hydroxylated w-ZnO(0001) with a bridging OH coverage of 5.6 nm⁻², surface Zn atom (bonded to 4 O; 1.3 Å below the adsorbate-free surface's top heavy atom; one of 3 alike) beside reacted HCOOH (split into OH (on Zn) and CHO (on O and Zn)), coverage 0.92 per nm² / PBEsol ΔSCF on r2SCAN+rVV10 geometries (remark: the slab has an unscreened polarization field; the slab's own field lowers the top's lines by roughly 0.2 eV against the substrate's; its calibration, in a metal, may not carry over; other products may be lower) / BE(Zn 2p3/2) relative to E_vac of the surface prior to adsorption (single-line experimental calibration) 1024.48 eV